Crystal, Space group, Functional, Adsorption energy of atomic hydrogen at the GGA-RPBE level [eV]
tetragonal BeS5Zn4(100) surface, #119, RPBE, 2.01
monoclinic O2Sc5(510) surface, #15, RPBE, -1.12